* wurtzite GaN [P63mc], interstitial F, charge +1, atom: N with 1 F at 1.52 Å and 3 Ga at 1.96 to 2.00 Å, 1.5 Å from the defect: r2SCAN ΔSCF (remark: such values missed their lab check) initial-state part of the N 1s shift (relative to the perfect crystal) 2.65 eV
* Si36F8O68 model of FSG (SiOF) containing 7 atom % F, one NH3 molecule, at one cell's bottleneck, in a ring of 8 Si and 8 O atoms, centred 2.28 Å from the nearest atom of the undisturbed glass, closest contact H to O 2.07 Å, at the transition state: r2SCAN+rVV10 (remark: the glass is a bond-switching model) Bader charge of the molecule 0.04 e, longest bond length in the molecule 1.021 Å, largest displacement of an atom of the glass 0.39 Å, strain energy of the glass 0.39 eV
* SiC [F-43m, #216], primary C recoil, bonded to 4 Si, 184-atom cell at 0 K, kicked along [-0.08 -1 -0.75], 33° from pointing at a bonded neighbour, on a line that passes 0.5 Å from the C atom 3.0 Å ahead: r2SCAN molecular dynamics greatest kinetic energy of any other atom (after a recoil of 11.9 eV) 2.3 eV, greatest kinetic energy of any other atom (after a recoil of 14.3 eV) 2.7 eV, greatest kinetic energy of any other atom (after a recoil of 17.2 eV) 3.2 eV, greatest kinetic energy of any other atom (after a recoil of 20.6 eV) 3.7 eV, greatest kinetic energy of any other atom (after a recoil of 24.8 eV) 4.2 eV, greatest kinetic energy of any other atom (after a recoil of 27.1 eV) 4.5 eV
* HfAl2O5 glass, one He atom, at one cell's lowest site, centred 2.28 Å from the nearest atom of the undisturbed glass, closest contact He to O 2.36 Å, at rest: r2SCAN+rVV10 (remark: a learned potential made the glass) harmonic wavenumber of the guest with the glass held still (highest mode) 440 cm-1, harmonic wavenumber of the guest with the glass held still (2nd highest mode) 300 cm-1, harmonic wavenumber of the guest with the glass held still (3rd highest mode) 210 cm-1